* wurtzite GaN in P63mc, interstitial Li, charge +1, no free-carrier scattering, 1e20 defects/cm³, averaged over directions: HSE06 (partly with r2SCAN force constants) + T-matrix and Boltzmann transport (remark: the same calculation in r2SCAN missed its lab check on dopants that give free carriers; the defect's scattering is probably a little low) κ_lat(200 K) 268 W/(m·K), κ_lat(400 K) 119 W/(m·K), κ_lat(600 K) 79.2 W/(m·K)
* amorphous In-Ga-Zn-O (In:Ga:Zn = 10:1:1), O atom (bonded to 4 In; 3.06 Å from the defect) at interstitial H (charge +1; as a hydroxyl; nearest metals In at 2.5 Å, In at 2.6 Å, In at 2.6 Å, In at 2.9 Å and In at 3.1 Å): HSE06 on r2SCAN geometries (remark: such values missed their lab check; a learned potential made the glass) nuclear quadrupole coupling constant C_Q of ¹⁷O 1.50 MHz
* SiO2(101) (α-cristobalite, OSiMe3: 2.4 nm⁻², OH: 2.4 nm⁻²), O atom (in C5H2F6O2; bonded to C, and to Si of the surface; accepting an H bond from O) of reacted hexafluoroacetylacetone (enol) (turned into C6H5F6O2 (with CH3 from the slab, on Si)), coverage 0.61 per nm²: r2SCAN ΔSCF on r2SCAN+rVV10 geometries (remark: not checked against measurements; one of several forms of this termination; other products may be lower) core-level O 1s binding-energy shift (relative to O bonded to C in gaseous Hhfac) -1.54 eV, initial-state part of the O 1s shift (relative to O bonded to C in gaseous Hhfac) -0.96 eV, final-state (screening) part of the O 1s shift (relative to O bonded to C in gaseous Hhfac) -0.58 eV
* bare (110)-oriented molybdenum surface, C atom (bonded to H, O and C, and to 2 Mo of the surface) of intact adsorbed butanal, coverage 0.89 per nm²: PBEsol ΔSCF on r2SCAN+rVV10 geometries (remark: its lab check passed, but had no case like this) Fermi-referenced C 1s XPS binding energy calibrated to a single measured peak 285.64 eV